DFT results

N3OY4 (space group Pm-3m, No. 221) / r²SCAN / per-atom electron population of the occupied Y(4d) states 1.5 / band center ε_4d − EF of occupied Y states -3.78 eV / per-atom electron population of the occupied O(2p) states 4.9 / band center ε_2p − EF of occupied O states -6.24 eV / per-atom electron population of the occupied N(2p) states 4.2 / band center ε_2p − EF of occupied N states -3.63 eV
Ca4Ru2O9 (space group P21/c) / r²SCAN / shear elastic modulus 71.0 GPa / tensile modulus 183 GPa / lateral contraction ratio ν 0.29 / ρ 4.59 g/cc / bulk modulus B 144 GPa / universal anisotropy 0.24
Al3AuCo2 (space group P4/mmm, No. 123) / r²SCAN / C11 246 GPa / C12 127 GPa / C13 126 GPa / C33 231 GPa / C44 98.8 GPa / C66 114 GPa
Cl6GdTm (space group C2, No. 5) / r2SCAN+rVV10 / total magnetization excluding the 4f moments of thulium 7 μB per formula unit / magnetization μ0M (Tm-4f moments not included) 0.34 T
As2NiSc2 (space group P63mc, No. 186) / r²SCAN / reflectance at 450 nm 41 % / reflectance at 550 nm 44 % / reflectance at 633 nm 43 % / reflectance at 650 nm 44 %
Li4Am(BO3)2 (space group P42/mnm) / r²SCAN / net magnetization 0.54 μB per atom
BiPaS4 (space group P2/m, No. 10) / r2SCAN+rVV10 / ΔEf -1.19 eV atom⁻¹
F6GePd (space group R-3, No. 148) / r²SCAN / separation of the two highest valence bands in the VBM spin channel 0.00 eV
CeF6NaSr (space group P3, No. 143) / r2SCAN+U / ΔEf -4.09 eV atom⁻¹
SiTi3 (space group Cmcm, No. 63) / r²SCAN (remark: metallic, and in good metals electrons carry most of the heat) / bulk modulus divided by modulus of rigidity 2.25 / longitudinal sound velocity 6.92 km/s / vt 3.66 km/s / Debye-averaged speed of sound 4.09 km/s / Debye temperature 487 K / minimum lattice contribution to the thermal conductivity 1.3 W m-1 K-1
CaF6FeNa (space group P321, No. 150) / r2SCAN+U / ΔEf -3.28 eV atom⁻¹
In3Lu5O (space group I4/mcm, No. 140) / r²SCAN / bulk modulus B 71 GPa
PtSn4Sr (space group Cmcm, No. 63) / r²SCAN / mean Sr Bader volume 20.1 Å^3 / mean Pt Bader volume 25.6 Å^3 / mean Sn Bader volume 27.4 Å^3
BeF4InK (space group P21/m, No. 11) / r2SCAN+rVV10 / volume 15.2 Å3/atom
CoCu14In (space group Amm2, No. 38) / r²SCAN / per-atom electron population of the occupied Co(3d) states 7.9 / band center ε_3d − EF of occupied Co states -2.02 eV / per-atom electron population of the occupied Cu(3d) states 9.8 / band center ε_3d − EF of occupied Cu states -2.99 eV / per-atom electron population of the occupied In(5s) states 1.3 / band center ε_5s − EF of occupied In states -6.86 eV
B6C3ScU2 (space group P6/mmm, No. 191) / r²SCAN / mean U Bader volume 17.4 Å^3 / mean Sc Bader volume 9.4 Å^3 / mean B Bader volume 7.5 Å^3 / mean C Bader volume 12.3 Å^3